## rhombohedral Mo₂CoNiSi₂ (R3m)
r2SCAN+rVV10+SOC results
N(E) within ~0.4 eV of E_F: 0.990 states/eV per atom

## monoclinic Sc₄IrBi₂ (C2/c), platinum on the iridium site (PtIr), 1 in 4
r2SCAN+D3(BJ) results
N(E) within ~0.4 eV of E_F: 0.599 states/eV per atom